DFT results

## PtTe₂ [#164], Pt_Te[0] center, simulation box of 27 atoms
r²SCAN results
mean density of states in a window of roughly ±0.4 eV centred on E_F: 0.310 states/eV per atom

## SnTeZr [#129], Hf_Zr center, substitution level 1/8
AM05 results
mean density of states in a window of roughly ±0.4 eV centred on E_F: 0.272 states/eV per atom

## Si5C4Ge [Cm], As substituting for C (site 3 of 4), 1 in 12
GGA-PBEsol results
mean density of states in a window of roughly ±0.4 eV centred on E_F: 0.142 states/eV per atom

## S₄TiV [#164], v_Ti[0] center, 24-atom simulation cell, -2.4% equibiaxial strain parallel to (0001)
LDA results
mean density of states in a window of roughly ±0.4 eV centred on E_F: 0.626 states/eV per atom

## B2 NiAl [Pm-3m], Ga substituting for Al, 3.12% Ga
r²SCAN results
mean density of states in a window of roughly ±0.4 eV centred on E_F: 0.459 states/eV per atom

## VMoN2 [P3m1]
GGA-PBEsol results
mean density of states in a window of roughly ±0.4 eV centred on E_F: 0.394 states/eV per atom

## MoTi [#221], V_Mo[0] center, simulation box of 32 atoms
GGA-PBE results
mean density of states in a window of roughly ±0.4 eV centred on E_F: 1.423 states/eV per atom

## C₂Hf₃N₂Zr [#139], S_N center, substitution level 1/8
TPSS results
mean density of states in a window of roughly ±0.4 eV centred on E_F: 0.224 states/eV per atom

## hexagonal AlPdY
GGA-PBE results
mean density of states in a window of roughly ±0.4 eV centred on E_F: 0.682 states/eV per atom

## 9R Li
GGA-PBEsol results
mean density of states in a window of roughly ±0.4 eV centred on E_F: 0.471 states/eV per atom

## Cu₂O₃Sr [#65], V_O[0] center (6-fold site), simulation box of 36 atoms
GGA-PBEsol results
mean density of states in a window of roughly ±0.4 eV centred on E_F: 0.330 states/eV per atom

## delafossite CoO₂Pd [#166]
GGA-PBEsol results
mean density of states in a window of roughly ±0.4 eV centred on E_F: 0.398 states/eV per atom

## MoNbS₂Se₂ [#156], V_S[0] center (next to 3 Nb), simulation box of 24 atoms
PBE+D3(BJ) results
mean density of states in a window of roughly ±0.4 eV centred on E_F: 0.305 states/eV per atom

## Al₂Ga [#164]
rev-vdW-DF2 results
remark: doubtful
mean density of states in a window of roughly ±0.4 eV centred on E_F: 0.316 states/eV per atom

## CNNbTa [#156], O_N center, 25% O doping, -0.5% biaxial strain in the (0001) plane
GGA-PBE results
mean density of states in a window of roughly ±0.4 eV centred on E_F: 0.367 states/eV per atom

## Co₃Ir [#187], Mn_Ir center, 25% Mn-doped
GGA-PBEsol results
mean density of states in a window of roughly ±0.4 eV centred on E_F: 1.234 states/eV per atom
spin polarisation of the electronic states near the Fermi level: -8.80 %
total spin moment per cell: 20.28 Bohr magnetons

## Cu₃Sn [#194], V_Cu[0] center, simulation box of 24 atoms
GGA-PBEsol results
mean density of states in a window of roughly ±0.4 eV centred on E_F: 0.285 states/eV per atom

## CCrN₂Ti₂ [#164], S_C center, substitution level 1/4
GGA-PBEsol results
mean density of states in a window of roughly ±0.4 eV centred on E_F: 0.405 states/eV per atom
spin polarisation of the electronic states near the Fermi level: -1.39 %
total spin moment per cell: 7.619 Bohr magnetons
largest single-site spin moment (m_max): 2.248 Bohr magnetons

## As₂In₄NSb [#25], C_As center (site 1 of 2), 25% C-doped
GGA-PBEsol results
mean density of states in a window of roughly ±0.4 eV centred on E_F: 0.213 states/eV per atom

## Ru₂Si [#62], V_Ru[0] center (site 2 of 2), simulation box of 24 atoms
GGA-PBE results
mean density of states in a window of roughly ±0.4 eV centred on E_F: 0.859 states/eV per atom

## C₂TaTi [#59], Hf_Ti center, substitution level 1/8
r²SCAN results
mean density of states in a window of roughly ±0.4 eV centred on E_F: 0.282 states/eV per atom

## Ti2SiGe [Pmmm]
GGA-PBE results
mean density of states in a window of roughly ±0.4 eV centred on E_F: 0.632 states/eV per atom

## Al₁₀NbW [#149], Ge_Al center (site 2 of 5), substitution level 1/30
GGA-PBE results
remark: doubtful: the average over energy may be far from the value at the Fermi level itself, and can even change the other way
mean density of states in a window of roughly ±0.4 eV centred on E_F: 0.255 states/eV per atom

## Al₂AsP [#164], Sn_Al center (site 2 of 5), substitution level 1/24
LDA results
mean density of states in a window of roughly ±0.4 eV centred on E_F: 0.215 states/eV per atom